Computed values

DFT-PBEsol run on VCo2Sn [Fm-3m], (110) surface, 6.3 Å film finished: magnetic moment = 0.11 Bohr magnetons per atom
DFT-PBE run on CoCuAl, film, in (100) orientation,, ca. 7 Å thick, outermost aluminum exchanged for tin (remark: doubtful) finished: magnetic moment = 0.14 Bohr magnetons per atom
DFT-PBEsol run on Ni3Ga [Pm-3m] finished: magnetic moment = 0.18 Bohr magnetons per atom [expt.: Ni3Ga (Pm-3m): saturation moment per atom 0.029 μB (doped with 0.1 at.% Fe; printed per Fe atom, magnetization)]
DFT-PBEsol run on mu-Ta6Fe7 finished: magnetic moment = 0.61 Bohr magnetons per atom